Calculated properties

crystal  system  method  remark  result
clean Pd(111)  O atom (in OH; bonded to H, and to Pd of the surface; accepting an H bond from O) of reacted H2O2 (split into 2 × OH (on Pd)), coverage 0.95 per nm²  RPBE ΔSCF on r2SCAN+rVV10 geometries  not checked against measurements; other products may be lower  core-level O 1s binding-energy shift (relative to O bonded to H and O in gaseous H2O2, after adding the adsorbate-free surface's work function) -6.22 eV
perovskite-phase SrTiO3 with Ba occupying 4 of the Sr sites in 8 formula units  one quasi-random cell, (111) film at -2% biaxial strain, space group C2/c, pseudocubic axes a ≤ b ≤ c  LDA  not checked against measurements; functionals disagree on whether it's polar; for one orientation of the dopants; its symmetry isn't settled; omits the quantum motion that keeps real SrTiO3 non-polar; includes local shifts around the defects  ionic polarization from formal charges 0.0 μC/cm²
bare AlN(10-10) surface  C atom (in C2H6N; bonded to 3 H and N; C-N 1.42 Å) of reacted W(NtBu)2(NMe2)2 (split into C10H24N3W (on Al and N) and C2H6N (on Al)), coverage 0.59 per nm²  r2SCAN on r2SCAN+rVV10 geometries  other products may be lower  Bader charge of C (ground state) 0.38 e; Bader charge of C (with the core hole, counting its charge) -0.73 e; adsorbate's gain of Bader electrons with the core hole (which overstates the charge transfer) 0.16
the reaction CH3CH(CH3)OH* → CH3CH(CH3)O* + H* on Ru(0001) precovered with 1.3 dmbd per nm²  1.59 nm² cell, dmbd: 2,3-dimethylbutadiene  optB88-vdW//rev-vdW-DF2  the same calculation in rev-vdW-DF2 missed its lab check on clean surfaces' barriers  activation barrier from the adsorbed reactant 0.46 eV